Calculated properties

| Crystal | Case | Functional | Wiberg bond order of the Ni–N(amine) bond |
|---|---|---|---|
| aqueous [Ni(C2H8N2)3]²⁺ | octahedral, triplet, ligand bound by 6 amine N; ligand, in any protonation state: ethylenediamine | ωB97M-V/SMD//B3LYP-D4 with no outer waters | 0.19 |